Calculated properties

[r²SCAN] RhZrB (space group P6_3/mmc, hexagonal): ρ = 7.80 g/cc, ΔE vs. competing phases = 385 meV atom⁻¹, energy of cohesion = 6.35 eV/atom, density of states at the Fermi level = 0.94 per eV per atom
[GGA-PBEsol] Al7Zn (space group Fm-3m, cubic): ρ = 3.31 g/cc, density of states at the Fermi level = 0.31 per eV per atom